Simulation summary

Compound & Symmetry & Method & R2SCAN gap without the coupling [eV] \\
\hline
KSi2O4(OH) & C2/m & DFT (r2SCAN) & 5.50 \\